At the PBE level, HfGeSi4N8 [R3m, No. 160] shows a mh* (harmonic average over directions) of 0.631 mₑ.
At the PBE+D3(BJ) level, CuKH3 [I4/mcm, No. 140] (+3% isotropic strain within the (001) plane) shows a V/N of 12 Å³/atom.
At the PBE0 level, Cd5S3Se2 [R3m, No. 160] (+2% equibiaxial strain in (0001), other strain components zero) shows a calculated minimum direct band gap of 2.231 eV.
According to PBE, Ni2Pd2Pt3 [R3m, No. 160] has a density of states N(E) averaged over approximately EF ± 0.2 eV of 1.606 states/eV per atom, a spin polarization around the Fermi energy of -46.33 % and a highest spin moment of any atom of 0.896 μB.
According to PBEsol, CsRbBa2Cl6 [P4/mmm] (on the lattice of CsRbPb2Cl6) has a mean nearest-neighbour (NN) spacing of 3.025 Å and an average nearest-neighbor distance at the 6-coordinate Ba site of 2.810 Å.
At the LDA level, Al2YLaO6 [I-42m, No. 121] shows a calculated minimum direct band gap of 3.498 eV.
According to PBEsol, K2NiF4-type distrontium stannate [I4/mmm, No. 139] (+1.6% isotropic strain within the (110) plane) has a strain energy of 4.942 meV/atom and a mean in-plane stress (negative in compression) of 3.441 GPa.
At the GW (G0W0 from PBEsol) level, chalcopyrite-type NaPN2 (-0.8% isotropic strain within the (001) plane) shows a calculated band gap of 6.5 eV.
At the PBEsol level, a freestanding sheet of BiCl3 (bismuth(III) chloride) shows a CBM depth below vacuum of 4.3 eV.
According to PBE, Li2TaNbS6 [R3] (+2% biaxial strain in the (0001) plane) has an average electron effective mass of 0.54 mₑ.
At the CHGNet 0.3.0 (machine-learned potential) level, cubic lanthanum aluminium oxide (+1.6% isotropic strain within the (001) plane) shows a strain energy of 5.810 meV/atom and a mean in-plane stress (negative in compression) of 4.982 GPa.
At the PET-OMat-S (machine-learned potential) level, Na2Cd2CTe [Pmm2] shows a V/N of 26 Å³/atom.
At the r²SCAN+rVV10 level, Co3Li4OF8 [Cm, No. 8] (+2% isotropic strain within the (100) plane) shows a highest spin moment of any atom of 2.631 μB.
At the CHGNet 0.3.0 (machine-learned potential) level, ZnHgCdS3 [P3m1, No. 156] (+4.5% [1-100]/[11-20] shear strain) shows a strain energy of 1.270 meV/atom and a shear component of the stress tensor of 0.409 GPa.
According to PBE+D3(BJ), Hg3S2Se [I-4m2] has an enthalpy of formation of -0.2 eV atom⁻¹.
According to PET-OMAD-S (machine-learned potential), TiTa4Ru5 [P4/mmm] (remark: without LO-TO splitting) has a highest phonon wavenumber at q = 0 (without LO–TO splitting) of 285 cm^-1.